Crystal	System	Theory	Remark	Result
low-k OSG Si-O scission by HF with H3PO4 (aqueous, cluster model Si(OSiH3)2(CH3)-OSiH3)	3 further explicit waters, etchant at 1 mol/L, its parts already together, associative path	ωB97M-V/C-PCM//B3LYP-D4	this method missed its lab check	Gibbs energy barrier at 25 °C (largest rise from the reactants or any minimum reached first) 83.4 kJ/mol; log10 of the Eyring rate per bond in s⁻¹ (25 °C, 1 mol/L of preassociated etchant) -1.8
H2SO4-promoted aqueous-phase hydrolysis of the Si-O linkage in the Si(OSiH3)F2-OSiH3 cluster representing SiO2	3 further explicit waters, etchant at 1 mol/L, its parts already together, associative path	PBE0-D3(BJ)/SMD//B3LYP-D4	this method missed its lab check	Gibbs energy barrier at 25 °C (largest rise from the reactants or any minimum reached first) 64.4 kJ/mol; log10 of the Eyring rate per bond in s⁻¹ (25 °C, 1 mol/L of preassociated etchant) 1.5
reaction of HF with Si(OH)F2–OSiH3 (model compound for SiO2) that cleaves the Si–O linkage in aqueous solution	3 further explicit waters, etchant at 1 mol/L, associative path	ωB97M-V/C-PCM//B3LYP-D4	this method missed its lab check	Gibbs energy barrier at 25 °C (largest rise from the reactants or any minimum reached first) 42.0 kJ/mol; log10 of the Eyring rate per bond in s⁻¹ (25 °C, 1 mol/L of etchant) 5.4
aqueous SiF3-OSiH3 + F⁻ reaction (Si–O cleavage, SiO2 cluster model)	3 further explicit waters, etchant at 1 mol/L, associative path	ωB97M-V/SMD//B3LYP-D4	this method missed its lab check; rough, as its top isn't a saddle	Gibbs energy barrier at 25 °C (largest rise from the reactants or any minimum reached first) 46.1 kJ/mol; log10 of the Eyring rate per bond in s⁻¹ (25 °C, 1 mol/L of etchant) 4.7
reaction in water in which HF, acting with H3PO4, cleaves the Si–O bond of a Si(OSiH3)2F-OSiH3 cluster used to model SiO2	3 further explicit waters, etchant at 1 mol/L, its parts already together, associative path	r²SCAN-D4/SMD//B3LYP-D4	this method missed its lab check	Gibbs energy barrier at 25 °C (largest rise from the reactants or any minimum reached first) 55.6 kJ/mol; log10 of the Eyring rate per bond in s⁻¹ (25 °C, 1 mol/L of preassociated etchant) 3.0
the aqueous oxidation of the Ga-As bond of Ga(OH)2(H2O)-AsH2 (a cluster model of GaAs) by H2O2	4 further explicit waters, etchant at 1 mol/L, multistep oxidation	r²SCAN-D4/SMD//B3LYP-D4	this method missed its lab check; the metal has fewer neighbors than in many solids, so may react far more easily than its film; the metal may hold too few waters; ωB97M-V's barriers on metals are below measured ones	Gibbs energy barrier at 25 °C (largest rise from the reactants or any minimum reached first) 57.7 kJ/mol; log10 of the Eyring rate per bond in s⁻¹ (25 °C, 1 mol/L of etchant) 2.7
Si-O acid hydrolysis step in wet etching of Zr silicate with aqueous H3O⁺ (cluster model Si(OH)3-OZr(OH)3)	3 further explicit waters, etchant at 1 mol/L, associative path	ωB97M-V/C-PCM//B3LYP-D4	this method missed its lab check; the metal has fewer neighbors than in many solids, so may react far more easily than its film; the metal may hold too few waters; forms with a further bridge, which can be much lower, were left out	Gibbs energy barrier at 25 °C (largest rise from the reactants or any minimum reached first) 77.7 kJ/mol; log10 of the Eyring rate per bond in s⁻¹ (25 °C, 1 mol/L of etchant) -0.8
the aqueous cleavage of the P-O bond of [P(O)(OH)2-OP(O)2(OH)]⁻ by water	3 further explicit waters, in pure water, an alternative to the lowest path found, dissociative path	ωB97M-V/C-PCM//B3LYP-D4	this method missed its lab check; rough, as a constrained structure stands in for a saddle	Gibbs energy barrier at 25 °C (largest rise from the reactants or any minimum reached first) 126.0 kJ/mol
H3O⁺-mediated Ga–As bond hydrolysis in Ga(OH)2(H2O)–AsH2 (GaAs cluster model) in aqueous solution	3 further explicit waters, etchant at 1 mol/L, hydrolysis	ωB97M-V/C-PCM//B3LYP-D4	this method missed its lab check; the metal has fewer neighbors than in many solids, so may react far more easily than its film; the metal may hold too few waters; ωB97M-V's barriers on metals are below measured ones	Gibbs energy barrier at 25 °C (largest rise from the reactants or any minimum reached first) 84.2 kJ/mol; log10 of the Eyring rate per bond in s⁻¹ (25 °C, 1 mol/L of etchant) -2.0
the aqueous cleavage of the Si-O bond of Si(OH)2-O in the ring Si(OH)2O(Si(OH)2O)3 (a cluster model of SiO2) by HF	3 further explicit waters, etchant at 1 mol/L, associative path	ωB97M-V/C-PCM//B3LYP-D4	this method missed its lab check	Gibbs energy barrier at 25 °C (largest rise from the reactants or any minimum reached first) 63.4 kJ/mol; log10 of the Eyring rate per bond in s⁻¹ (25 °C, 1 mol/L of etchant) 1.7
aqueous-phase reaction of HF2⁻ with Si(OSiH3)2(OH)-Cl (a cluster representing SiO2 with residual chlorine) that breaks the Si–Cl bond	3 further explicit waters, etchant at 1 mol/L, direct path with no adduct	LC-ωPBE-D3(BJ)/SMD//B3LYP-D4	this method missed its lab check	Gibbs energy barrier at 25 °C (largest rise from the reactants or any minimum reached first) 46.3 kJ/mol; log10 of the Eyring rate per bond in s⁻¹ (25 °C, 1 mol/L of etchant) 4.7
aqueous Si-O bond rupture in the SiF3-OSi(NH2)3 cluster model of Si oxynitride with HF as the etching species	3 further explicit waters, etchant at 1 mol/L, associative path	LC-ωPBE-D3(BJ)/SMD//B3LYP-D4	this method missed its lab check	Gibbs energy barrier at 25 °C (largest rise from the reactants or any minimum reached first, even off the path) 38.1 kJ/mol; log10 of the Eyring rate per bond in s⁻¹ (25 °C, 1 mol/L of etchant) 6.1
aqueous-phase Si–C scission by HF in the Si(OH)3-CH2SiH3 cluster model of SiC or SiCO	no further explicit waters, etchant at 1 mol/L, associative path	ωB97M-V/SMD//B3LYP-D4	this method missed its lab check	Gibbs energy barrier at 25 °C (largest rise from the reactants or any minimum reached first) 156.1 kJ/mol; log10 of the Eyring rate per bond in s⁻¹ (25 °C, 1 mol/L of etchant) -14.5; log10 of the second-order Eyring rate constant per bond in L mol⁻¹ s⁻¹ (25 °C, dilute limit) -14.5
the aqueous cleavage of the Sc-O bond of Sc(OH)2(H2O)-OSc(OH)2(H2O) (a cluster model of Sc2O3) by HCl	3 further explicit waters, etchant at 1 mol/L, its parts already together, a path on which the metal first binds the new group	ωB97M-V/C-PCM//B3LYP-D4	this method missed its lab check; the metal has fewer neighbors than in many solids, so may react far more easily than its film; the metal may hold too few waters; ωB97M-V's barriers on metals are below measured ones; forms with a further bridge, which can be much lower, were left out	Gibbs energy barrier at 25 °C (largest rise from the reactants or any minimum reached first) 83.1 kJ/mol; log10 of the Eyring rate per bond in s⁻¹ (25 °C, 1 mol/L of preassociated etchant) -1.8
aqueous-phase Si–F bond scission by water, assisted by H3PO4, in a Si(OSiH3)3–F cluster representing fluorinated SiO2	3 further explicit waters, etchant at 1 mol/L, associative path	LC-ωPBE-D3(BJ)/SMD//B3LYP-D4	this method missed its lab check	Gibbs energy barrier at 25 °C (largest rise from the reactants or any minimum reached first) 67.7 kJ/mol; log10 of the Eyring rate per bond in s⁻¹ (25 °C, 1 mol/L of etchant) 0.9
oxidation of the silicon–hydrogen bond of SiHF2-H with H2O2 in aqueous medium	3 further explicit waters, etchant at 1 mol/L, multistep oxidation	PBE0-D3(BJ)/SMD//B3LYP-D4	this method missed its lab check	Gibbs energy barrier at 25 °C (largest rise from the reactants or any minimum reached first) 68.7 kJ/mol; log10 of the Eyring rate per bond in s⁻¹ (25 °C, 1 mol/L of etchant) 0.7
HF2⁻-induced cleavage in water of the Ge–Si bond in a Ge(OSiH3)3-SiH3 cluster representing SiGe below its native oxide layer	3 further explicit waters, etchant at 1 mol/L, associative path	PBE0-D3(BJ)/SMD//B3LYP-D4	this method missed its lab check; B3LYP-D4 and ωB97M-V disagree, so the saddle may be misplaced; ωB97M-V's barriers for Ge and SiGe are far above those from measured etch rates	Gibbs energy barrier at 25 °C (largest rise from the reactants or any minimum reached first) 171.2 kJ/mol; log10 of the Eyring rate per bond in s⁻¹ (25 °C, 1 mol/L of etchant) -17.2
Si–N bond cleavage by HF together with H3O⁺ in the silicon nitride cluster model Si(OH)3-NHSi(OH)3 in aqueous solution	3 further explicit waters, etchant at 1 mol/L, its parts already together, associative path	PBE0-D3(BJ)/SMD//B3LYP-D4	this method missed its lab check; ωB97M-V's Si-N barriers are far below those from measured etch rates	Gibbs energy barrier at 25 °C (largest rise from the reactants or any minimum reached first) 24.1 kJ/mol; log10 of the Eyring rate per bond in s⁻¹ (25 °C, 1 mol/L of preassociated etchant) 8.6
Si–N bond cleavage by HF together with H3O⁺ in the silicon nitride cluster model Si(NH2)2F-NH2 in aqueous solution	3 further explicit waters, etchant at 1 mol/L, its parts already together, an alternative to the lowest path found, associative path	r²SCAN-D4/SMD//B3LYP-D4	this method missed its lab check; ωB97M-V's Si-N barriers are far below those from measured etch rates	Gibbs energy barrier at 25 °C (largest rise from the reactants or any minimum reached first) 52.6 kJ/mol
the aqueous cleavage of the Si-C bond of Si(OH)3-CH3 (a cluster model of a low-k organosilicate) by F⁻ with NH4⁺	3 further explicit waters, etchant at 1 mol/L, its parts already together, an alternative to the lowest path found, dissociative path	DLPNO-CCSD(T)/CBS//B3LYP-D4 plus ωB97M-V/SMD solvation	this method missed its lab check; rough, as a constrained structure stands in for a saddle	Gibbs energy barrier at 25 °C (largest rise from the reactants or any minimum reached first) 207.9 kJ/mol
aqueous cleavage of the Si-H bond of Si(OSiH3)2(SiH3)-H (a cluster model of silicon's native oxide) by F⁻	3 further explicit waters, etchant at 1 mol/L, associative path	ωB97M-V/SMD//B3LYP-D4	this method missed its lab check	Gibbs energy barrier at 25 °C (largest rise from the reactants or any minimum reached first) 71.4 kJ/mol; log10 of the Eyring rate per bond in s⁻¹ (25 °C, 1 mol/L of etchant) 0.3; log10 of the second-order Eyring rate constant per bond in L mol⁻¹ s⁻¹ (25 °C, dilute limit) 0.3
the aqueous cleavage of the Si-O bond of SiH2(OH)-OSiH3 (a cluster model of hydrogen silsesquioxane) by HF2⁻	3 further explicit waters, etchant at 1 mol/L, associative path	ωB97M-V/SMD//B3LYP-D4	this method missed its lab check	Gibbs energy barrier at 25 °C (largest rise from the reactants or any minimum reached first) 41.4 kJ/mol; log10 of the Eyring rate per bond in s⁻¹ (25 °C, 1 mol/L of etchant) 5.5; log10 of the second-order Eyring rate constant per bond in L mol⁻¹ s⁻¹ (25 °C, dilute limit) 5.5
reaction Si(OH)3-OSiH3 + CH3COOH (aq, Si-O cleavage, SiO2 cluster model)	3 further explicit waters, etchant at 1 mol/L, an alternative to the lowest path found, associative path	ωB97M-V/C-PCM//B3LYP-D4	this method missed its lab check	Gibbs energy barrier at 25 °C (largest rise from the reactants or any minimum reached first) 88.0 kJ/mol
Si–O bond rupture in Si(OH)3-OH on reaction with H3PO4 in aqueous medium	3 further explicit waters, etchant at 1 mol/L, associative path	DLPNO-CCSD(T)/CBS//B3LYP-D4 plus ωB97M-V/SMD solvation	this method missed its lab check	Gibbs energy barrier at 25 °C (largest rise from the reactants or any minimum reached first) 68.3 kJ/mol; log10 of the Eyring rate per bond in s⁻¹ (25 °C, 1 mol/L of etchant) 0.8
aqueous reaction SiF2NH(SiH2NH)2 (ring cluster model of silicon nitride) + HF with Si–N cleavage at SiF2-NH	3 further explicit waters, etchant at 1 mol/L, an alternative to the lowest path found, associative path	ωB97M-V/C-PCM//B3LYP-D4	this method missed its lab check; ωB97M-V's Si-N barriers are far below those from measured etch rates	Gibbs energy barrier at 25 °C (largest rise from the reactants or any minimum reached first) 68.2 kJ/mol
H2SO4-aided reaction of Si(NHSiH3)3-NH2 (SiN cluster model) with liquid water to break the Si-N bond	3 further explicit waters, etchant at 1 mol/L, its parts already together, associative path	LC-ωPBE-D3(BJ)/SMD//B3LYP-D4	this method missed its lab check; ωB97M-V's Si-N barriers are far below those from measured etch rates	Gibbs energy barrier at 25 °C (largest rise from the reactants or any minimum reached first) 37.9 kJ/mol; log10 of the Eyring rate per bond in s⁻¹ (25 °C, 1 mol/L of preassociated etchant) 6.2
the aqueous cleavage of the Si-H bond of Si(GeH3)(SiH3)(OH)-H (a cluster model of SiGe) by HF2⁻	3 further explicit waters, etchant at 1 mol/L, associative path	r²SCAN-D4/SMD//B3LYP-D4	this method missed its lab check	Gibbs energy barrier at 25 °C (largest rise from the reactants or any minimum reached first) 42.8 kJ/mol; log10 of the Eyring rate per bond in s⁻¹ (25 °C, 1 mol/L of etchant) 5.3
aqueous-phase acidic hydrolysis of the silicon–nitrogen bond by H3O⁺ in silicon nitride modeled as the Si(NHSiH3)(OH)2-NHSiH3 cluster	3 further explicit waters, etchant at 1 mol/L, associative path	r²SCAN-D4/SMD//B3LYP-D4	this method missed its lab check; ωB97M-V's Si-N barriers are far below those from measured etch rates	Gibbs energy barrier at 25 °C (largest rise from the reactants or any minimum reached first) 43.9 kJ/mol; log10 of the Eyring rate per bond in s⁻¹ (25 °C, 1 mol/L of etchant) 5.1
aqueous reaction Si(NH2)3-NHSiH3 + HF + HCl (Si–N cleavage, silicon nitride cluster model)	3 further explicit waters, etchant at 1 mol/L, its parts already together, associative path	ωB97M-V/C-PCM//B3LYP-D4	this method missed its lab check; probably overstates the barrier, as another protonated group would leave first; ωB97M-V's Si-N barriers are far below those from measured etch rates	Gibbs energy barrier at 25 °C (largest rise from the reactants or any minimum reached first) 56.5 kJ/mol; log10 of the Eyring rate per bond in s⁻¹ (25 °C, 1 mol/L of preassociated etchant) 2.9
splitting of the Si–F bond in Si(SiH3)3–F (a cluster mimicking Si after halogen-based etching) on reaction with H3PO4 under aqueous conditions	3 further explicit waters, etchant at 1 mol/L, associative path	LC-ωPBE-D3(BJ)/SMD//B3LYP-D4	this method missed its lab check	Gibbs energy barrier at 25 °C (largest rise from the reactants or any minimum reached first) 57.4 kJ/mol; log10 of the Eyring rate per bond in s⁻¹ (25 °C, 1 mol/L of etchant) 2.7
attack of HCl in water that splits the Ga–N bond of [Ga(OH)3–NH2]⁻ (an anionic cluster modeling GaN in an alkaline environment)	3 further explicit waters, etchant at 1 mol/L, its parts already together, a path on which the metal first binds the new group	PBE0-D3(BJ)/SMD//B3LYP-D4	this method missed its lab check; the metal has fewer neighbors than in many solids, so may react far more easily than its film; the metal may hold too few waters; ωB97M-V's barriers on metals are below measured ones	Gibbs energy barrier at 25 °C (largest rise from the reactants or any minimum reached first) 36.9 kJ/mol; log10 of the Eyring rate per bond in s⁻¹ (25 °C, 1 mol/L of preassociated etchant) 6.3
the aqueous cleavage of the Si-O bond of Si(OH)3-OSiH3 (a cluster model of SiO2) by acid hydrolysis with H3O⁺	2 further explicit waters, etchant at 1 mol/L, associative path	PBE0-D3(BJ)/SMD//B3LYP-D4	this method missed its lab check; probably too high, as the hydronium must stay beside the bond	Gibbs energy barrier at 25 °C (largest rise from the reactants or any minimum reached first) 82.0 kJ/mol; log10 of the Eyring rate per bond in s⁻¹ (25 °C, 1 mol/L of etchant) -1.6